Computed values

A vanadium substitutional on titanium in titanium disilicide (TiSi2) in Fddd, #70 was studied in r2SCAN meta-GGA (remark: not checked against measurements), where its heat of solution of vanadium (references: bulk V and bulk Ti) equals 0.29 eV.
An oxygen substitutional on nitrogen neighboring a hydrogen interstitial in hexagonal boron nitride (at the measured lattice, charge 0, atom: N with 3 B at 1.42 to 1.49 Å, 2.3 Å from the defect) was studied in r2SCAN ΔSCF (remark: such values missed their lab check), where its N 1s core-level shift relative to the perfect crystal equals -0.55 eV, its initial-state contribution to the N 1s core-level shift relative to the perfect crystal equals -0.54 eV and its screening contribution to the N 1s binding-energy shift with respect to the pristine crystal equals -0.01 eV.
Within r2SCAN meta-GGA, an O atom (bonded to 1 Ga and 2 Zn; 3.43 Å from the defect) at interstitial H (charge +1; as a hydroxyl; nearest metals Ga at 2.4 Å, Zn at 2.6 Å, Ga at 2.7 Å, Ga at 2.9 Å and Zn at 3.0 Å) in non-crystalline In–Ga–Zn oxide with [In]:[Ga]:[Zn] = 1:3:2 (remark: not checked against measurements; a learned potential made the glass; without the cell's charged background, about 0.2 eV higher per unit of positive charge; with the core hole its sign may differ) is found to have an initial-state O 1s core-level binding energy shift relative to the O average in the defect-free film of -0.32 eV and a change in the atom's initial-state O 1s binding energy on introducing the defect of -0.04 eV.
A surface Si atom (bonded to 3 Co and Si, and to Si of the adsorbate; level with the adsorbate-free surface's top heavy atom) beside reacted SiI4 (split into I2Si (on Co and Si) and 2 × I (on Co and Si)) on bare CoSi2(111) slab whose topmost trilayer is Si–Co–Si (coverage 0.91 per nm²) was studied in PBEsol ΔSCF on r2SCAN+rVV10 geometries (remark: its lab check passed, but had no case like this; other products may be lower), where its binding energy of the Si 2p3/2 photoemission line (zero at the Fermi level, calibrated using one measured line) equals 99.32 eV and its XPS chemical shift of Si 2p3/2 from the substrate component equals -0.26 eV.
vacant O site near the boundary between non-crystalline ZrO2 and non-crystalline SiO2 (1.2 Å into the amorphous ZrO2 from interface 1) was studied in HISS (remark: one site in one model; a metastable level in HSE06; the glass itself may hold the carrier; the defect moves or rebonds away from this site; a lower structure may be missing; the same calculation in HSE06 missed its lab check), where its (+2/+1) charge transition level above the VBM of amorphous ZrO2 equals 5.65 eV.
Within r2SCAN meta-GGA, a zirconium substitutional on aluminum in alpha-aluminum oxide in R-3c, #167 (net spin 1 μB at charge 0 and 2 μB at charge -1) (remark: such values missed their lab check) is found to have a relaxation energy in charge state 0, from the equilibrium geometry of charge state -1 of 1.12 eV, a S (q = 0, from the q = -1 geometry) of 15, an effective vibrational energy ħΩ of the charge 0 state along the 0/-1 configuration coordinate of 64 meV, an effective vibrational energy ħΩ of the charge -1 state along the 0/-1 configuration coordinate of 63 meV and a PL FWHM (0 K, hole capture, initial charge -1) of 0.68 eV.
Within rev-vdW-DF2//r2SCAN+rVV10, the reaction CCTBA → CO* + C11H10Co2O5* (dissociative adsorption) on bare Cu(111) (0.88 nm² cell) (remark: r2SCAN+rVV10 missed its lab check on barriers) is found to have an activation barrier relative to the adsorbed state of 0.21 eV, an apparent activation energy (TS relative to the separated reactants) of -0.39 eV, an activation energy of the reverse reaction of 1.30 eV and a maximum uphill energy along the reaction pathway, from any state to any later one of 0.21 eV.
Mo((CH3)3CN)2(N(CH3)2)2* dissociating to Mo((CH3)3CN)(N(CH3)2)2* + (CH3)3CN* on Mo(321) with θ(B) = 16.2 nm⁻² (1.67 nm² cell) was studied in harmonic transition-state theory on r2SCAN+rVV10//rev-vdW-DF2 (remark: the same calculation in rev-vdW-DF2 missed its lab check on clean surfaces' barriers; the barrier may be far too high, as the path may not begin at the reactant's lowest pose; the surface itself rearranges; only an estimate, as no saddle converged; may be too fast, as any rise to the separated fragments isn't counted), where its log10 of the reactive sticking probability at 300 °C equals 0.0.
Within rev-vdW-DF2, AbA BcB-stacked Janus bilayer WSSe (Se-W-S/S-W-Se) (at +4% biaxial strain, sites lettered from the bottom, anions in capitals) (remark: not checked against measurements) is found to have a VBM relative to the vacuum level above of -4.647 eV and a CB edge position vs. top vacuum level of -4.257 eV.
An O atom (bonded to 1 In and 2 Ga at 1.83 to 2.14 Å) in amorphous In-Ga-O with In:Ga = 1:1 (defect-free, quenched sample 5) was studied in r2SCAN meta-GGA (remark: such values missed their lab check; a learned potential made the glass), where its ¹⁷O C_Q equals 5.46 MHz and its asymmetry parameter of the nuclear quadrupole interaction equals 0.72.
Within PBEsol on rescaled r2SCAN geometries, the Al-O pair (Al on Ru's site and interstitial O) in Ru in P63/mmc (96-site supercell, 3.15 Å apart, sharing 2 host neighbours, O beside 4 Ru) (remark: not checked against measurements; may not be converged with the k-mesh) is found to have an Eb (positive if bound) of 0.055 eV.
A bismuth substitutional on yttrium in cubic yttria in Ia-3, #206 (on the Y site with 6 O neighbours at a mean 2.28 Å, net spin 0 μB at charge +2 and 1 μB at charge +1) was studied in HISS + one-dimensional multiphonon theory with HSE06 coupling (remark: one charge is never the lowest (negative U); the host also self-traps holes; such values missed their lab check badly, and real capture can be far faster), where its direct multiphonon-emission cross section for valence-band hole capture at 300 K, q = +1 equals 2e-22 cm².
Within r2SCAN meta-GGA, Al on La's site next to interstitial O in hexagonal La2O3 in P-3m1 (charge -2) (remark: such values missed their lab check) is found to have an O 1s binding-energy shift from the defect-free crystal in the initial-state approximation (average of 2 atoms 4.2 Å from the defect center) of -0.23 eV and an O 1s initial-state CLS (binding-energy scale, perfect-crystal reference) of one atom at a distance of 5.5 Å from the defect centre of -0.43 eV.
The band of the umbrella of CH3 bonded to Zn (one mode per cell) at the reacting site after the step Zn(CH3)2(g) + H* → ZnCH3* + CH4(g) (at a surface P atom; with one H on each dimer) on H-covered In0.5Ga0.5P(001)-2×2 (1.3 nm² cell) was studied in DFT (PBEsol) (remark: the product may have lower forms), where its harmonic vibrational wavenumber ν̃ equals 1130 1/cm.
Within optB88-vdW//rev-vdW-DF2, the reaction IrCp(CO)* → Ir(CO)* + (Cp)* on Ir(100) (remark: the same calculation in rev-vdW-DF2 missed its lab check; an adsorbate's ring lies on the surface, and has nearly left its metal) is found to have an energy barrier for the surface reaction from the adsorbed initial state of 0.90 eV.
Within r2SCAN+rVV10, a V_O defect in the vicinity of the polar-face 4H-SiC/nitrided SiO2 interface (0.4 Å into the amorphous SiO2 from interface 1, the Si face, (0001), of 4H-SiC against nitrided SiO2, total charge 0, reaction: Si-Si + HF → Si-F + H-Si) (remark: one path at one site in one model; may include a change elsewhere in the stack; not checked against measurements) is found to have a forward activation energy of 0.99 eV, a reverse reaction barrier of 2.44 eV and a reaction energy (negative = exothermic) of -1.45 eV.
The reaction F(g) → F(surface) on initially bare Si(111), with adatoms and rest atoms (2×2), after adsorbing 3.9 F per nm² (1.53 nm² cell) was studied in r2SCAN+rVV10 (remark: this method missed its lab check on metals), where its average reaction energy from zero to this coverage equals -5.71 eV.
Within r2SCAN meta-GGA, W substituting for Al at the coincidence interface of NiAl(110) with O-terminated α-quartz SiO2(0001) (substituting on the most compressed Al site, one solute atom per 1.74 nm², matched at 15:8 surface cells, rotated by 30°, SiO2 strained by 2.9% and 0.8%) (remark: not checked against measurements; an idealized interface, with no sites tried inside the SiO2; the partner has distorted) is found to have a solute binding energy relative to a substitutional site in bulk NiAl, negative if bound of 1.63 eV.
Within HSE06 on r2SCAN geometries, an O atom (bonded to 2 Ga and 1 Zn; 2.72 Å from the defect) at an O vacancy holding one H (charge -1; as H on metal; the missing O was bonded to 2 Ga and 1 Zn; nearest metals Ga at 1.4 Å, Ga at 1.6 Å, Zn at 1.7 Å, Zn at 3.2 Å and Zn at 3.3 Å) in amorphous Ga-Zn-O with Ga:Zn = 1:5 (remark: such values missed their lab check; a learned potential made the glass; it may ionize in a larger cell; metals trap two of the electrons, and in HSE06 such forms are almost never as stable as charge +1) is found to have a ¹⁷O C_Q of 5.20 MHz.
Within LAK on r2SCAN geometries, an In atom (bonded to 6 O; 3.99 Å from the defect) at interstitial H (charge -1; as a hydroxyl; nearest metals Zn at 2.5 Å, Zn at 2.5 Å, In at 2.6 Å, In at 2.9 Å and In at 3.1 Å) in amorphous In-Zn-O with In:Zn = 1:1 (remark: such values missed their lab check, which had only other elements; a learned potential made the glass; it may ionize in a larger cell; metals trap two of the electrons, and in HSE06 such forms are almost never as stable as charge +1; includes a lasting rearrangement of the glass) is found to have a ¹¹⁵In quadrupolar coupling constant C_Q of 206 MHz.
an adatom of F on free-standing monolayer SnSe (puckered) was studied in rev-vdW-DF2 (remark: a carrier spreads over the cell; its spin or shape changed in this method; not checked against measurements), where its zero-charge defect formation energy, F2 gas reservoir equals -2.57 eV.
Vacancy-mediated iron diffusion in iridium dioxide (IrO2) in P42/mnm, #136 (on Ir's site, paired with a vacancy of Ir) was studied in r2SCAN meta-GGA, where its QTAIM charge of Fe in the ground-state configuration equals 1.88 e, its magnetic moment of Fe in the lowest-energy state equals 3.95 Bohr magnetons, its ΔV_rel (ground state) equals -4.2 Å³ and its shortest Fe-O distance in the lowest-energy state equals 1.98 Å.
Within HISS + one-dimensional multiphonon theory with HSE06 coupling, a cadmium substitutional on gallium neighboring a magnesium substitutional on gallium in wurtzite gallium(III) nitride in P63mc, #186 (net spin 2 μB at charge 0 and 1 μB at charge -1) (remark: from an extrapolated curve; near or past the s-wave limit, so it only shows fast capture; such values missed their lab check badly, and real capture can be far faster) is found to have a direct multiphonon-emission cross section for valence-band hole capture at 300 K, q = -1 of 1.2e-12 cm².
Within r2SCAN meta-GGA, a platinum substitutional on zinc in wurtzite zinc(II) oxide in P63mc, #186 (net spin 2 μB at charge +2 and 1 μB at charge +1) (remark: the spin is unsure; the carrier changes its orbital on the way; such barriers missed their lab check, and real ones can be far lower) is found to have a height of the crossing point above the initial-state minimum in the configuration coordinate diagram, hole capture at q = +1 of 0.18 eV.
Within harmonic transition-state theory on optB88-vdW//rev-vdW-DF2, the reaction Rh(cod)(Cp)* → Rh(cod)* + (Cp)* on Rh(211) precovered with 7.3 CO per nm² (1.78 nm² cell, cod: 1,5-cyclooctadiene) (remark: the same calculation in rev-vdW-DF2 missed its lab check on clean surfaces' barriers; an adsorbate's ring lies on the surface, and has nearly left its metal; may be too fast, as any rise to the separated fragments isn't counted) is found to have a log10 of the forward rate constant in s⁻¹ at 200 °C of 9.8, a log10 of the forward rate constant in s⁻¹ at 300 °C of 10.3 and a log10 of the forward rate constant in s⁻¹ at 400 °C of 10.6.
An In atom (bonded to 6 O; 3.98 Å from the defect) at an O vacancy (charge +2; the missing O was bonded to 2 In, 1 Ga and 1 Zn; nearest metals In at 2.0 Å, Zn at 2.0 Å, In at 2.4 Å, Ga at 2.6 Å and Ga at 3.6 Å) in non-crystalline In–Ga–Zn oxide with [In]:[Ga]:[Zn] = 2:3:1 was studied in LAK on r2SCAN geometries (remark: such values missed their lab check, which had only other elements; a learned potential made the glass), where its ¹¹⁵In quadrupolar coupling constant C_Q equals -159 MHz.
Within r2SCAN on rescaled PBEsol geometries, a freestanding 0.68 nm thick membrane with (111) surface orientation, made of platinum (Pt) in Fm-3m, #225 (3 atomic layers, with 7.5 H atoms/nm² adsorbed in an ordered layer on the top face) (remark: this method missed its lab check on elements' work functions) is found to have a mean work function φ (upper and lower surfaces) of 5.76 eV.
A beryllium substitutional on magnesium neighboring the magnesium vacancy in B1 magnesia (in the lowest form on its migration path) was studied in r2SCAN meta-GGA (remark: a rival form or path lies close; not checked against measurements), where its ΔV_rel (q = -2, EF = EV) equals 1.7 Å³ and its relaxation volume in charge state -2 with the Fermi level at the conduction band minimum equals -17.9 Å³.
A platinum substitutional on indium in zinc blende indium(III) phosphide in F-43m, #216 (charge +1, spin 1, about Cs symmetry, nucleus: P with 1 Pt at 2.36 Å and 3 In at 2.60 to 2.61 Å, 2.36 Å from the atom with the most spin) was studied in DD-PBE0 on HSE06 geometries (remark: the ground state is unsure), where its ∫(ρ↑ − ρ↓) dV over the atom's Voronoi cell equals 0.254 electrons.
PtSSe (S/Pt/Se, bottom to top) atop monolayer SnS2, AbC CaB stacking (sites lettered from the bottom, anions in capitals, strained to a common lattice) was studied in HSE06-D3(BJ) on r2SCAN+rVV10 geometries (remark: not checked against measurements), where its potential step (top vacuum minus bottom vacuum) equals 730.1 mV.
A Zn atom (bonded to 4 O; to 5 O without the defect; 2.43 Å from the defect) at an O vacancy with one H 2.4 Å away (charge -1; as H on metal; the missing O was bonded to 2 In and 2 Zn; the metals nearest to the vacant site are In at 1.8 Å, Zn at 2.2 Å, In at 2.4 Å, Zn at 2.4 Å and Zn at 3.5 Å) in amorphous In-Zn-O with In:Zn = 1:2 was studied in r2SCAN meta-GGA (remark: such values missed their lab check; a learned potential made the glass; it may ionize in a larger cell; metals trap two of the electrons, and in HSE06 such forms are almost never as stable as charge +1), where its ⁶⁷Zn quadrupolar coupling constant C_Q equals -26.0 MHz and its asymmetry parameter of the nuclear quadrupole interaction equals 0.05.
Within r2SCAN-D4//ωB97X-D3(BJ), Cr(C6H6) → Cr + C6H6 (gas phase) (remark: not checked against measurements) is found to have a bond dissociation energy at 0 K of 0.27 eV.